Computed values

compound & symmetry & system & functional & remark & result \\
\hline
orthorhombic molybdenum hemicarbide & - & W replacing Mo (WMo), with 6.25% tungsten & PW91 & - & density of states within about 0.4 eV of the Fermi level 0.545 states/eV per atom \\
RbCl & Pm-3m & (110) surface, 8.2 Å film & PBEsol+D3 & - & ionization potential 5.08 eV \\
MoCrC₂ (101̄0) & P3̄m1, trigonal & 7.3 Å thick film & PBEsol & doubtful & surface energy 2.47 J/m2 \\
CsTlSnF₆ & P3m1, trigonal & neutral F vacancy defect (VF) (1-fold site), 27-atom host supercell & PW91 & - & calculated widest gap near the Fermi level 2.286 eV; calculated gap between filled and empty levels 0.783 eV \\
Y₂AsPO₈ & I4̄m2, tetragonal & - & LDA & - & hole mass (harmonic mean over directions) 2.916 m_e; shear modulus (Hill average) 60.39 GPa; Young's modulus (Hill average) 160.7 GPa; highest zone-centre vibration of the computed cell 1027 cm⁻¹; Poisson's ratio (Hill average) 0.330; longitudinal speed of sound in a polycrystal 7.126 km/s \\
VCrAs2 & Pmc21 & (010) surface, 18.5 Å film & LDA & - & density of states within about 0.2 eV of the Fermi level 0.708 states/eV per atom \\
Li8BC7 & P-1 & middle pair & PBE & doubtful: it includes the strain energy of another functional's geometry & interaction energy of the pair (negative for attraction) -3.749 eV \\
YLiSi & P6̄2m, hexagonal & - & PBEsol & doubtful & density of states within about 0.2 eV of the Fermi level 0.106 states/eV per atom \\